DFT results

We ran r2SCAN+SOC on AuMgBa₂ (P4/mmm, tetragonal) and found that its density of states N(E) averaged over approximately E_F ± 0.2 eV is 0.995 states/eV per atom.